DFT results

HSE06 gives tetragonal ordered Mg0.25Hg0.25Zn0.5S (space group I-42m) a calculated minimum direct band gap of 2.66 eV, a calculated band-gap energy (incl. SOC) of 2.64 eV, a ρ_calc of 4.57 g/cm^3 and an E_compound − E_competing phases of 18 meV/atom.
HSE06 predicts that monoclinic RbTbMo2O8 (space group C2/c) (remark: 4f levels left out) has a calculated minimum direct band gap of 4.85 eV and a calculated band-gap energy (incl. SOC) of 4.83 eV.
r²SCANh predicts that T2-MgAl2C2 has a calculated minimum direct band gap of 3.96 eV, a ρ_calc of 3.00 g/cm^3 and an E_compound − E_competing phases of -36 meV/atom.
HSE06 predicts that orthorhombic YWB4 (space group Pbam) has a calculated minimum direct band gap of 0.55 eV.
HSE06 predicts that orthorhombic BaAg2HgF6 (space group Cmmm) has a calculated minimum direct band gap of 2.12 eV and a calculated band-gap energy (incl. SOC) of 2.07 eV.
r²SCAN+rVV10 gives K2LiAlP2 (space group Ibam) a calculated minimum direct band gap of 2.62 eV.
HSE06 predicts that rh-indium oxide has a calculated minimum direct band gap of 2.78 eV, a ρ_calc of 7.27 g/cm^3 and an E_compound − E_competing phases of 26 meV/atom. In the lab, it shows a density of 7.31 g/cm³ (corundum type, calculated from cell). In the lab, In2O3 (cubic, Ia-3) shows a band gap of 2.8 eV (direct).
HSE06 gives monoclinic CuIn2PS2 (space group Cm) a calculated minimum direct band gap of 1.15 eV, a calculated band-gap energy (incl. SOC) of 1.14 eV, a ρ_calc of 4.67 g/cm^3 and an E_compound − E_competing phases of 25 meV/atom.
HSE06+D3 predicts that CuPtSbS2 (space group P3m1) has a calculated minimum direct band gap of 1.29 eV, a calculated band-gap energy (incl. SOC) of 0.39 eV, a ρ_calc of 7.63 g/cm^3 and an E_compound − E_competing phases of 101 meV/atom.
r²SCAN predicts that monoclinic Y2IrO6 (space group P21/c) has a calculated minimum direct band gap of 0.68 eV and a calculated band-gap energy (incl. SOC) of 0.57 eV.
HSE06+D3 gives tetragonal CaSb2F12 (space group P-4m2) a calculated minimum direct band gap of 7.59 eV, a calculated band-gap energy (incl. SOC) of 7.53 eV, a ρ_calc of 3.47 g/cm^3 and an E_compound − E_competing phases of 85 meV/atom.
r²SCAN+rVV10 gives CuAu-ordered In0.5Ga0.5Sb a calculated minimum direct band gap of 0.06 eV. In experiments on In0.5Ga0.5Sb (alloy, F-43m), the band gap is 0.34 eV.